At the r²SCAN level, Ta₃AuC₂ (P3̄m1) shows a mean atomic volume of 13.6 Å3/atom.